* Co2VIn in P4/mmm: DFT-r2SCAN In 5p orbital occupancy per atom 2.6, centroid of the occupied In 5p PDOS (EF = 0) -4.13 eV
* PbSn(PO4)2 in P21/c: DFT-r2SCAN Pb 6s orbital occupancy per atom 1.9, VBM-referenced center of mass of the occupied Pb 6s partial DOS -4.59 eV, Pb 6p orbital occupancy per atom 0.8, VBM-referenced center of mass of the occupied Pb 6p partial DOS -3.07 eV, Sn 5s orbital occupancy per atom 0.6, VBM-referenced center of mass of the occupied Sn 5s partial DOS -8.10 eV
* Sr2Pd4GeP3 in P-4m2: DFT-r2SCAN Pd 4d orbital occupancy per atom 9.3, centroid of the occupied Pd 4d PDOS (EF = 0) -3.61 eV, Ge 4s orbital occupancy per atom 1.6, centroid of the occupied Ge 4s PDOS (EF = 0) -8.39 eV, Ge 4p orbital occupancy per atom 2.8, centroid of the occupied Ge 4p PDOS (EF = 0) -3.34 eV
* NbPd5Cu2 in I4/mmm: DFT-r2SCAN Nb 4d orbital occupancy per atom 3.9, centroid of the occupied Nb 4d PDOS (EF = 0) -3.38 eV, Pd 4d orbital occupancy per atom 9.3, centroid of the occupied Pd 4d PDOS (EF = 0) -3.41 eV, Cu 3d orbital occupancy per atom 9.8, centroid of the occupied Cu 3d PDOS (EF = 0) -2.32 eV
* Ti4ZnGeC2 in P-6m2: DFT-r2SCAN Ti 3d orbital occupancy per atom 2.9, centroid of the occupied Ti 3d PDOS (EF = 0) -2.32 eV, Zn 3d orbital occupancy per atom 9.9, centroid of the occupied Zn 3d PDOS (EF = 0) -6.77 eV, Ge 4s orbital occupancy per atom 1.5, centroid of the occupied Ge 4s PDOS (EF = 0) -8.68 eV
* La6PdAg5 in Cmmm: DFT-r2SCAN Ag 4d orbital occupancy per atom 9.7, centroid of the occupied Ag 4d PDOS (EF = 0) -5.07 eV
* VMnRuGe in F-43m: DFT-r2SCAN V 3d orbital occupancy per atom 3.8, centroid of the occupied V 3d PDOS (EF = 0) -2.84 eV, Mn 3d orbital occupancy per atom 6.1, centroid of the occupied Mn 3d PDOS (EF = 0) -1.67 eV, Ru 4d orbital occupancy per atom 7.5, centroid of the occupied Ru 4d PDOS (EF = 0) -3.42 eV
* Sr3Re2O9 in R-3m: DFT-r2SCAN Re 5d orbital occupancy per atom 4.1, centroid of the occupied Re 5d PDOS (EF = 0) -6.47 eV, O 2p orbital occupancy per atom 5.0, centroid of the occupied O 2p PDOS (EF = 0) -4.91 eV
* Mg4AgGa3 in Pmma: DFT-r2SCAN Ag 4d orbital occupancy per atom 9.8, centroid of the occupied Ag 4d PDOS (EF = 0) -5.51 eV, Ga 4s orbital occupancy per atom 1.6, centroid of the occupied Ga 4s PDOS (EF = 0) -6.10 eV, Ga 4p orbital occupancy per atom 3.0, centroid of the occupied Ga 4p PDOS (EF = 0) -2.98 eV
* Mg9Ag11Al4 in Cmmm: DFT-r2SCAN Ag 4d orbital occupancy per atom 9.8, centroid of the occupied Ag 4d PDOS (EF = 0) -5.61 eV, Al 3p orbital occupancy per atom 2.9, centroid of the occupied Al 3p PDOS (EF = 0) -3.48 eV
* Y5ZrSb6 in C2/m: r2SCAN+rVV10 Y 4d orbital occupancy per atom 2.0, Zr 4d orbital occupancy per atom 2.9, centroid of the occupied Zr 4d PDOS (EF = 0) -2.73 eV, Sb 5s orbital occupancy per atom 1.5, centroid of the occupied Sb 5s PDOS (EF = 0) -9.59 eV, Sb 5p orbital occupancy per atom 3.9
* LaIn in P4/mmm: DFT-r2SCAN La 5d orbital occupancy per atom 2.2, centroid of the occupied La 5d PDOS (EF = 0) -1.64 eV, La 4f orbital occupancy per atom 0.1, centroid of the occupied La 4f PDOS (EF = 0) -0.95 eV, In 5s orbital occupancy per atom 1.2, centroid of the occupied In 5s PDOS (EF = 0) -5.27 eV
* CaCu8P4 in I4/m: DFT-r2SCAN Cu 3d orbital occupancy per atom 9.7, centroid of the occupied Cu 3d PDOS (EF = 0) -3.42 eV, P 3p orbital occupancy per atom 4.3, centroid of the occupied P 3p PDOS (EF = 0) -4.11 eV
* IrGe in Pnma: DFT-r2SCAN Ir 5d orbital occupancy per atom 8.1, centroid of the occupied Ir 5d PDOS (EF = 0) -2.95 eV, Ge 4s orbital occupancy per atom 1.4, centroid of the occupied Ge 4s PDOS (EF = 0) -9.38 eV, Ge 4p orbital occupancy per atom 2.7, centroid of the occupied Ge 4p PDOS (EF = 0) -4.26 eV
* Cu3ZnGe in R-3m: DFT-r2SCAN Cu 3d orbital occupancy per atom 9.8, centroid of the occupied Cu 3d PDOS (EF = 0) -3.54 eV, Zn 3d orbital occupancy per atom 10, centroid of the occupied Zn 3d PDOS (EF = 0) -7.65 eV, Ge 4s orbital occupancy per atom 1.6, centroid of the occupied Ge 4s PDOS (EF = 0) -8.81 eV
* Hf3Co8Au in P3m1: DFT-r2SCAN Hf 5d orbital occupancy per atom 3.2, centroid of the occupied Hf 5d PDOS (EF = 0) -2.83 eV, Co 3d orbital occupancy per atom 7.8, centroid of the occupied Co 3d PDOS (EF = 0) -2.64 eV, Au 5d orbital occupancy per atom 9.5, centroid of the occupied Au 5d PDOS (EF = 0) -5.45 eV
* BaCaFeSe3 in Cmcm: r2SCAN+rVV10 Ba 5p orbital occupancy per atom 6.0, VBM-referenced center of mass of the occupied Ba 5p partial DOS -13.42 eV, Fe 3d orbital occupancy per atom 6.4, VBM-referenced center of mass of the occupied Fe 3d partial DOS -3.22 eV, Se 4p orbital occupancy per atom 5.2, VBM-referenced center of mass of the occupied Se 4p partial DOS -2.80 eV
* C10H20Br2GeS4 in P2/c: r2SCAN+rVV10 S 3p orbital occupancy per atom 4.1, Br 4p orbital occupancy per atom 5.4, VBM-referenced center of mass of the occupied Br 4p partial DOS -2.35 eV
* KLiHfCl6 in P-31c: r2SCAN+rVV10 K 3p orbital occupancy per atom 6.0, VBM-referenced center of mass of the occupied K 3p partial DOS -10.84 eV, Hf 5d orbital occupancy per atom 2.4, Cl 3p orbital occupancy per atom 5.5, VBM-referenced center of mass of the occupied Cl 3p partial DOS -1.16 eV
* In2Sn3F8 in C2/c: r2SCAN+rVV10 Sn 5p orbital occupancy per atom 1.0, VBM-referenced center of mass of the occupied Sn 5p partial DOS -3.62 eV, F 2p orbital occupancy per atom 5.6, VBM-referenced center of mass of the occupied F 2p partial DOS -4.60 eV
* CsCrO3F in Cc: DFT-r2SCAN F 2p orbital occupancy per atom 5.5, VBM-referenced center of mass of the occupied F 2p partial DOS -3.60 eV
* BaSr2WN4 in Pbca: DFT-r2SCAN Ba 5p orbital occupancy per atom 6.0, VBM-referenced center of mass of the occupied Ba 5p partial DOS -12.03 eV, W 5d orbital occupancy per atom 3.8, VBM-referenced center of mass of the occupied W 5d partial DOS -2.93 eV, N 2p orbital occupancy per atom 4.4, VBM-referenced center of mass of the occupied N 2p partial DOS -1.54 eV
* HfZr3 in Imm2: DFT-r2SCAN Hf 5d orbital occupancy per atom 3.0, centroid of the occupied Hf 5d PDOS (EF = 0) -1.61 eV, Zr 4d orbital occupancy per atom 3.1, centroid of the occupied Zr 4d PDOS (EF = 0) -1.61 eV
* Ba2AuGa5 in Cmcm: DFT-r2SCAN Ga 4p orbital occupancy per atom 2.4, centroid of the occupied Ga 4p PDOS (EF = 0) -2.64 eV
* Ba3Fe2GaO9 in P-3m1: r2SCAN+U Ga 4p orbital occupancy per atom 0.7, centroid of the occupied Ga 4p PDOS (EF = 0) -3.99 eV, O 2p orbital occupancy per atom 5.1, centroid of the occupied O 2p PDOS (EF = 0) -1.94 eV
* TaVO5 in P4/n: DFT-r2SCAN Ta 5d orbital occupancy per atom 2.3, VBM-referenced center of mass of the occupied Ta 5d partial DOS -3.55 eV, V 3d orbital occupancy per atom 2.9, VBM-referenced center of mass of the occupied V 3d partial DOS -3.61 eV, O 2p orbital occupancy per atom 4.8, VBM-referenced center of mass of the occupied O 2p partial DOS -2.41 eV
* C4H6N2O4 in P-1: r2SCAN+rVV10 N 2p orbital occupancy per atom 4.0, VBM-referenced center of mass of the occupied N 2p partial DOS -5.13 eV
* Ca2Ir4Ga3Al in P-4m2: DFT-r2SCAN Ir 5d orbital occupancy per atom 8.3, centroid of the occupied Ir 5d PDOS (EF = 0) -2.45 eV, Ga 4s orbital occupancy per atom 1.2, centroid of the occupied Ga 4s PDOS (EF = 0) -7.08 eV, Ga 4p orbital occupancy per atom 2.3, centroid of the occupied Ga 4p PDOS (EF = 0) -3.39 eV
* MgGeF6 in P312: DFT-r2SCAN Ge 4s orbital occupancy per atom 0.5, VBM-referenced center of mass of the occupied Ge 4s partial DOS -6.53 eV, Ge 4p orbital occupancy per atom 0.7, VBM-referenced center of mass of the occupied Ge 4p partial DOS -3.74 eV, F 2p orbital occupancy per atom 5.7, VBM-referenced center of mass of the occupied F 2p partial DOS -1.54 eV
* K2(BF4)F2 in Cm: DFT-r2SCAN K 3p orbital occupancy per atom 6.0, VBM-referenced center of mass of the occupied K 3p partial DOS -9.73 eV, B 2p orbital occupancy per atom 0.8, VBM-referenced center of mass of the occupied B 2p partial DOS -5.18 eV, F 2p orbital occupancy per atom 5.5, VBM-referenced center of mass of the occupied F 2p partial DOS -2.30 eV
* Sc2Sn5 in Pmmn: DFT-r2SCAN Sc 3d orbital occupancy per atom 2.0, centroid of the occupied Sc 3d PDOS (EF = 0) -1.67 eV, Sn 5s orbital occupancy per atom 1.5, centroid of the occupied Sn 5s PDOS (EF = 0) -7.26 eV, Sn 5p orbital occupancy per atom 2.7, centroid of the occupied Sn 5p PDOS (EF = 0) -3.05 eV
* TlHCO2 in Pnna: DFT-r2SCAN C 2p orbital occupancy per atom 2.0, VBM-referenced center of mass of the occupied C 2p partial DOS -6.41 eV, O 2p orbital occupancy per atom 4.7, VBM-referenced center of mass of the occupied O 2p partial DOS -3.49 eV